Calculations on oxygen-site sulfur complexed with oxygen-site carbon (S_O–C_O) in m-HfO2 (charge -2, on the O site with 4 Hf at 2.14 to 2.25 Å and the O site with 3 Hf at 2.04 to 2.14 Å, atom: Hf with 1 C at 2.09 Å, 5 O at 2.12 to 2.27 Å and 1 S at 2.39 Å, 2.1 Å from the defect) with r²SCAN yield a Bader charge of Hf (ground state) of 2.39 e and a change in the Bader charge of Hf (from the perfect crystal) of -0.26 e.